compound & symmetry & case & method & remark & result \\
\hline
cesium magnesium iodide (CsMg$_2$I$_5$) & C2 & - & HSE12+SOC & - & calculated minimum direct band gap 4.633 eV \\
Al5As4Bi & I-4 & - & PET-OMAD-S (machine-learned potential) & - & min. optical phonon freq. at Γ (imag. as negative) 71.79 cm-1 \\
tungsten aluminum oxide (WAlO$_4$) & Cmmm & - & r2SCAN+rVV10 & - & enthalpy of formation -2.73 eV atom⁻¹ \\
scandium indium germanide (ScInGe) & Cmcm & - & HSE & - & DOS within ~0.2 eV of E$_F$ 0.266 states/eV per atom; Voigt–Reuss–Hill shear modulus 34.68 GPa; E$_{Hill}$ 90.17 GPa; Hill-averaged Poisson ratio 0.300; longitudinal sound speed in the polycrystalline material 4.438 km/s; v$_t$ (polycrystal) 2.371 km/s \\
Hf3ZrNi4Ga2Sb2 & C2 & +2.4% uniaxial strain along [001] & HSE & - & maximum distance from Sb to its first-shell neighbors 2.591 Å; mean transverse normal strain -0.549 % \\
barium calcium manganese arsenide (BaCaMn$_4$As$_4$) & Pm & (001) in-plane biaxial strain of -1% & GGA-PBEsol & - & a-axis lattice constant 6.819 Å; cell length b 3.717 Å; lattice constant c 7.370 Å; ρ$_{calc}$ 6.218 g/cc; mean nearest-neighbour (NN) spacing 2.530 Å; shortest Ca–neighbor distance in the first coordination shell 3.010 Å \\
Li$_3$Y$_3$Pd$_2$PtSi$_3$ & Imm2 & - & PET-OMAD-S (machine-learned potential) & - & volume 16.4 Å3/atom \\
rubidium nickel chloride (Rb$_2$NiCl$_5$) & I4mm & - & r²SCAN & - & compression modulus 14 GPa \\
zirconium tungsten carbide (Zr$_3$W$_3$C$_5$) & Cm & (001) in-plane biaxial strain of -1% & GGA-PBEsol & - & volume 12.1 Å3/atom \\
HfTaNbWC$_4$ & Cm & -1% strain applied along the [001] axis & PET-OMat-S (machine-learned potential) & - & volume 11.3 Å3/atom \\
SrAg$_2$GeS$_2$Se$_2$ & P2$_1$2$_1$2 & - & r²SCAN & - & enthalpy of formation -0.84 eV atom⁻¹ \\
NbRu$_5$Al$_4$ intermetallic & P4/mmm & external pressure of 1.5 GPa & MS-B86bl & - & volume 13.8 Å3/atom \\
yttrium scandium indium nitride (Y$_6$ScInN$_8$) & C2/m & (001) in-plane biaxial strain of +2% & r²SCAN & - & a-axis lattice constant 22.69 Å; cell length b 3.484 Å; lattice constant c 5.863 Å; ρ$_{calc}$ 5.794 g/cc; mean nearest-neighbour (NN) spacing 2.403 Å; shortest Sc–neighbor distance in the first coordination shell 2.335 Å \\
InGa$_5$B$_2$P$_8$ & R3m & - & SCAN+rVV10 & - & calculated minimum direct band gap 0.303 eV \\
wurtzite-derived Mg$_2$SbN$_3$ & - & - & PET-OMat-S+D3(BJ) (machine-learned potential) & - & Voigt–Reuss–Hill shear modulus 60.81 GPa; E$_{Hill}$ 155.7 GPa; Hill-averaged Poisson ratio 0.280; longitudinal sound speed in the polycrystalline material 6.765 km/s; v$_t$ (polycrystal) 3.739 km/s; θ$_D$ from elastic constants 520.7 K \\
CsBH$_2$F$_2$ & P1 & - & HSE & - & calculated bandgap energy 6.79 eV \\
Pb$_7$SiC$_4$ & P3m1 & - & SCAN & - & enthalpy of formation 0.84 eV atom⁻¹ \\
CsSnF3 & R3c & - & LAK & - & enthalpy of formation -2.79 eV atom⁻¹ \\
beryllium lead sulfide (BePb$_3$S$_4$) & R$\bar{3}$m & - & PET-OMAD-S (machine-learned potential) & - & enthalpy of formation -0.45 eV atom⁻¹ \\
FeCoAl intermetallic & P3m1 & - & PET-OMat-S (machine-learned potential) & without LO-TO splitting & top zone-centre optical mode 367 cm-1 \\
Rb2LiAsF6 & Fm-3m & -3.6% uniaxial strain along [001] & AM05 & - & hole effective mass m$_h$* harmonically averaged over directions 2.388 m_0; strain energy E$_s$ 1.880 meV atom⁻¹; uniaxial stress (tension positive) -1.120 GPa \\
barium calcium bismuth bromide (BaCaBiBr) & R$\bar{3}$m & - & GGA-PBEsol & - & elastic stiffness coefficient c$_{13}$ 20.93 GPa; elastic stiffness coefficient c$_{33}$ 37.88 GPa; elastic stiffness coefficient c$_{44}$ 18.18 GPa; Hill-averaged Poisson ratio 0.306; longitudinal sound speed in the polycrystalline material 3.018 km/s; v$_t$ (polycrystal) 1.597 km/s \\
MnFe$_8$Ni$_3$ intermetallic & Pmmm & external pressure of 7.5 GPa & GGA-PBEsol & - & volume 10.7 Å3/atom \\
CO$_2$ (carbon dioxide) & P4$_2$/mnm & external pressure of 6 GPa & rVV10 & - & calculated bandgap energy 6.33 eV \\
CuGa$_2$PS$_2$ & I$\bar{4}$m2 & +4.5% strain applied along the [001] axis & AM05 & - & calculated minimum direct band gap 0.532 eV \\
Hf$_3$Ti$_2$In$_3$ intermetallic & Immm & - & MACE-MPA-0 (machine-learned potential) & - & volume 20.7 Å3/atom \\
S$_7$O$_6$F$_{30}$ & R$\bar{3}$ & - & GGA-PBEsol & - & calculated bandgap energy 3.18 eV \\
ordered In$_{0.5}$Al$_{0.5}$Sb & R3m & (0001) in-plane biaxial strain of +2% & GW (G0W0@PBE) & - & calculated minimum direct band gap 0.690 eV \\
rhombohedral LaNiO$_3$ & - & - & TM & - & DOS within ~0.2 eV of E$_F$ 0.315 states/eV per atom \\
niobium vanadium sulfide (Nb$_3$VS$_{10}$) & Pm & - & rev-vdW-DF2 & - & volume 22.3 Å3/atom \\
indium aluminum antimonide (In$_4$Al$_3$Sb$_7$) & R3m & (0001) in-plane biaxial strain of +1.5% & r²SCAN & - & strain energy E$_s$ 4.642 meV atom⁻¹; average of the two in-plane principal stresses (tension taken as positive) 1.484 GPa \\
hafnium tantalum germanide (HfTaGe) & I4/mmm & - & HSE12s & - & compression modulus 171 GPa \\